Computed values

double perovskite Ca2MgTeO6 (T/K = 300) was studied in DFT-r2SCAN, where its phonon frequency at 50% of cumulative κ_lat (grain size 100 nm) equals 92 cm^-1 and its phonon frequency at 90% of cumulative κ_lat (grain size 100 nm) equals 222 cm^-1.